Formula  Symmetry  experimental value  Theory  Result
ZnMg2Se2Te  I-4m2  -  r2SCAN  crystallographic density D_x 4.047 g/cm3; average nearest-neighbour interatomic distance 2.571 Å; length of lattice vector a 4.254 Å; lattice parameter c 18.12 Å; avg. NN distance at the Mg site (4 neighbors) 2.667 Å
Cd5SSe4  R3m  -  r2SCAN  crystallographic density D_x 5.373 g/cm3; average nearest-neighbour interatomic distance 2.620 Å; length of lattice vector a 4.300 Å; lattice parameter c 52.70 Å; avg. NN distance at the Cd site (4 neighbors) 2.634 Å
Al2KLiS4  I-4  -  r2SCAN  crystallographic density D_x 2.093 g/cm3; average nearest-neighbour interatomic distance 2.398 Å; length of lattice vector a 6.385 Å; lattice parameter c 8.885 Å; avg. NN distance at the K site (4 neighbors) 2.986 Å
InB4PSbAs3  P1  -  r2SCAN  crystallographic density D_x 5.434 g/cm3; average nearest-neighbour interatomic distance 2.126 Å; length of lattice vector a 5.098 Å; unit-cell edge length b 6.170 Å; lattice parameter c 6.229 Å; mean bond length at the Sb site for 3-fold coordination 2.286 Å
Ta3MoN4  P-6m2  -  r2SCAN  crystallographic density D_x 13.61 g/cm3; average nearest-neighbour interatomic distance 2.209 Å; length of lattice vector a 5.845 Å; lattice parameter c 2.867 Å; avg. NN distance at the Ta site (6 neighbors) 2.210 Å
PtYLiSi  F-43m  -  r2SCAN  crystallographic density D_x 7.948 g/cm3; average nearest-neighbour interatomic distance 2.787 Å; length of lattice vector a 6.436 Å; avg. NN distance at the Pt site (8 neighbors) 2.787 Å
RbAu2PS4  I222  -  HSE06  crystallographic density D_x 4.787 g/cm3; average nearest-neighbour interatomic distance 2.321 Å; length of lattice vector a 6.122 Å; unit-cell edge length b 8.279 Å; lattice parameter c 8.742 Å; avg. NN distance at the S site (2 neighbors) 2.197 Å
Pt9Mn2Hf  P-3m1  -  PBEsol  crystallographic density D_x 18.84 g/cm3; average nearest-neighbour interatomic distance 2.750 Å; length of lattice vector a 5.536 Å; lattice parameter c 6.787 Å; avg. NN distance at the Hf site (12 neighbors) 2.778 Å
ZnNa2SiS4  I-4  -  r2SCAN  crystallographic density D_x 2.523 g/cm3; average nearest-neighbour interatomic distance 2.323 Å; length of lattice vector a 6.283 Å; lattice parameter c 8.926 Å; avg. NN distance at the Na site (4 neighbors) 2.794 Å
NbNiPt2  Pmmn  -  r2SCAN  crystallographic density D_x 15.49 g/cm3; average nearest-neighbour interatomic distance 2.677 Å; length of lattice vector a 4.442 Å; unit-cell edge length b 5.437 Å; lattice parameter c 4.812 Å; avg. NN distance at the Pt site (12 neighbors) 2.746 Å
ordered LuP0.75Sb0.25  Cmmm  -  PBEsol  crystallographic density D_x 8.705 g/cm3; average nearest-neighbour interatomic distance 2.747 Å; length of lattice vector a 7.935 Å; unit-cell edge length b 11.18 Å; lattice parameter c 3.932 Å; avg. NN distance at the Lu site (6 neighbors) 2.795 Å
Au2Mn  Immm  Au2Mn (body-centred tetragonal, I4/mmm): density = 15.33 g/cm³ (powder, Debye-Scherrer X-ray diffraction)  r2SCAN  crystallographic density D_x 14.85 g/cm3; average nearest-neighbour interatomic distance 2.777 Å; length of lattice vector a 3.388 Å; unit-cell edge length b 3.392 Å; lattice parameter c 8.738 Å; avg. NN distance at the Au site (12 neighbors) 2.925 Å